Simulation summary

Hf₂Ge (space group I4/mcm, no. 140), (101) face by r2SCAN -> E_vac − EF 3.49 eV
BiIn₄Te₃ (space group Pm3̄m, no. 221), spin-orbit: if heavy by the Boltzmann equation for a metal (r²SCAN, scaled by Ziman's formula, with PBEsol's spin-orbit correction) -> ρph(77 K) from Ziman's formula (r2SCAN, with any SOC correction) 5.30 uOhm cm